Calculated properties

* amorphous WO3 with an OH density of 4.1 nm⁻², as a model of native W oxide, reaction Hf(NO3)4 → Hf(NO3)3* + NO3*, 1.46 nm² cell: rev-vdW-DF2//r2SCAN+rVV10 (remark: r2SCAN+rVV10 missed its lab check on barriers; one patch of a glass that a learned potential made; the saddle covers only part of the step) activation energy Ea referenced to the adsorbed state 0.69 eV, transition-state energy relative to the separated reactants -0.51 eV
* amorphous In-Ga-Zn-O (In:Ga:Zn = 2:1:2), Ga atom (bonded to 4 O; to 5 O without the defect; 2.14 Å from the defect) at an O vacancy holding one H (charge +1; as H on metal; the missing O was bonded to 1 In and 2 Ga; nearest metals Ga at 2.1 Å, Ga at 2.4 Å, In at 2.7 Å, Zn at 3.2 Å and Zn at 3.2 Å): LAK on r2SCAN geometries (remark: such values missed their lab check; a learned potential made the glass) ⁷¹Ga NMR quadrupolar coupling parameter C_Q 14.8 MHz